According to DFT (r2SCAN), Ge<sub>3</sub>C (No. 44) has a density of 5.605 g/cc, an average nearest-neighbor distance ⟨d<sub>NN</sub>⟩ of 2.024 Å, a lattice constant a of 3.580 Å, a lattice parameter b of 12.05 Å, a cell length c of 6.316 Å and an average distance d<sub>avg</sub> from Ge to the 4 nearest atoms of 2.294 Å.